Calculated properties

Formula	Symmetry	Functional	Incompressibility [GPa]
Al$_{3}$P$_{2}$As	Imm2, orthorhombic	PET-MAD-S 1.6 (machine-learned potential)	75
ZrAgPdAu	Pmmm, orthorhombic	DFT (PBEsol)	149
Au2PdCuIn2	C2	DFT (PBEsol)	119
LuZrSbO6	P312	SevenNet-0 (machine-learned potential)	142